First-principles data

formula & symmetry & system & method & remark & result \\
\hline
Si$_{3}$N$_{4}$ on (001)-oriented Si & - & N atom (bonded to 3 Si at 1.76 to 1.86 Å; 5.2 Å from the defect's centre; 0.1 Å into the amorphous Si3N4 from the interface) at interstitial H (charge +1; 0.4 Å into the Si from the interface) in a stack & HSE06 ΔSCF & atoms' shifts narrowly missed their lab check; one small model of the interface & N 1s core-electron binding energy shift (ΔCEBE), zeroed at the interior average of the amorphous Si$_{3}$N$_{4}$ film without the defect -0.02 eV \\
HfZrO4 & P21 & Y on Zr's site, an ordered alloy & HSE06 & - & off-center distance of the Y dopant, charge state +1 0.08 Å \\
heterobilayer of GaS stacked on polar α-In$_{2}$Se$_{3}$ & - & 2×2 on √3×√3 cells, rotated by 30°, the polar layer strained to fit, as the polar layer's dipole switches from away from GaS to toward it & rev-vdW-DF2 & not checked against measurements; sensitive to the choice of valence shells & total-energy change per area, ΔE$_{tot}$/A 0.65 meV/Å² \\
α-AlF3(01-12) with one added AlF3 unit & - & reaction Al(PEt3)2* + 3 F* → AlF3(PEt3)2(g) at the added Al atom (originally bonded to 5 F), 1.92 nm² cell & RPBE//r2SCAN+rVV10 & not checked against measurements; a state may be metastable & ΔE$_{des}$ of the etch product 1.11 eV \\